At the LAK on r2SCAN geometries level, an O atom (bonded to 3 In and 1 Ga; 3.33 Å from the defect) at an O vacancy (charge 0; the missing O was bonded to 3 In; nearest metals In at 1.8 Å, In at 2.3 Å, In at 2.3 Å, Ga at 3.6 Å and Zn at 3.6 Å) in amorphous InGaZnO4 of low density (5.53 g/cm³) (remark: such values missed their lab check; a learned potential made the glass) shows an oxygen-17 quadrupolar coupling C_Q of -3.07 MHz.